First-principles data

bare Si0.5Ge0.5(100), with buckled dimers (p(2×2)), reaction Si2H6 → SiH3* + SiH3*, 1.22 nm² cell, gas at 10 Pa / transition-state theory on optB88-vdW//r2SCAN+rVV10 (remark: r2SCAN+rVV10 missed its lab check on sticking probabilities; a lower path may exist; one random arrangement of the alloy; with estimated vibrations) / log10 of the net rate per site in s⁻¹, ignoring competing reactions (150 °C): -3.2 / log10 of the net rate per site in s⁻¹, ignoring competing reactions (250 °C): -2.6 / log10 of the net rate per site in s⁻¹, ignoring competing reactions (350 °C): -2.3 / log10 of the net rate per site in s⁻¹, ignoring competing reactions (450 °C): -2.0
clean copper (111) surface, reaction Mo(MeCp)(CO)2(NO) → Mo(MeCp)(CO)(NO)* + CO* (Mo(MeCp)(CO)2(NO) = dicarbonyl(methylcyclopentadienyl)(nitrosyl)molybdenum), supercell area 0.88 nm², p_gas = 10 Pa / transition-state theory on rev-vdW-DF2//r2SCAN+rVV10 (remark: this method missed its lab check on sticking probabilities; a lower path may exist; the product can fall back, so it assumes a further step that takes 1 s; the saddle may be that of another motion; with estimated vibrations) / log10 of the net rate per site in s⁻¹, ignoring competing reactions (150 °C): 0.2 / log10 of the net rate per site in s⁻¹, ignoring competing reactions (250 °C): -2.7 / log10 of the net rate per site in s⁻¹, ignoring competing reactions (350 °C): -4.6 / log10 of the net rate per site in s⁻¹, ignoring competing reactions (450 °C): -5.9